SiO2 (amorphous, 4.1 surface F per nm²), surface Si atom (bonded to F and 3 O; 1.6 Å below the surface's top heavy atom; one of 4 alike) by r2SCAN on r2SCAN+rVV10 geometries (remark: one small patch, and a learned potential made the glass; the surface is metastable, as it has a lower form) -> ground-state QTAIM charge of Si 3.25 e, atoms-in-molecules (AIM) charge on Si with the core vacancy present and its charge counted 3.55 e, range of initial-state Si 2p3/2 core-level shifts among like atoms (max − min) 0.20 eV